Zn5NbZr4 (P4/mmm, #123) was studied in DFT-r2SCAN, where its d ln μ/d ln V of the magnetic moment μ equals 2.33 and its B equals 120 GPa.
Within DFT-r2SCAN, MnTa3S6 (P6322) is found to have a d ln μ/d ln V of the magnetic moment μ of 0.27 and a B of 74.5 GPa.